Formula  Case  Functional  Result
[Nb(O2)3(H2O)]⁻ dissolved in water  roughly capped octahedral, singlet, ligand bound by 6 O; ligand, in any protonation state: peroxide  B3LYP-D4/C-PCM with no outer waters  length of the O–H bond to the most positive H atom 0.973 Å; zero-point energy 107.6 kJ mol⁻¹; number of atoms directly bonded to the niobium atom 7
[HfCl(OH)2(H2O)4]⁺(aq)  pentagonal dipyramidal, spin singlet  B3LYP-D4/C-PCM with no outer waters  length of the O–H bond to the most positive H atom 0.971 Å; zero-point energy 327.5 kJ mol⁻¹; number of atoms directly bonded to the hafnium atom 7
aqueous [Ni(NCS)(H2O)5]⁺  octahedral, triplet, ligand bound by 1 N; ligand, in any protonation state: thiocyanate  B3LYP-D4/C-PCM with no outer waters  length of the O–H bond to the most positive H atom 0.971 Å; zero-point energy 349.6 kJ mol⁻¹; number of atoms directly bonded to the nickel atom 6
[Co(C2H3N3)(OH)(H2O)4]2+ cation in aqueous media  octahedral, singlet, ligand bound by 1 ring N, protonated at ring N; ligand, in any protonation state: 1,2,4-triazole  B3LYP-D4/C-PCM with no outer waters  length of the O–H bond to the most positive H atom 0.975 Å; zero-point energy 473.9 kJ mol⁻¹; number of atoms directly bonded to the cobalt atom 6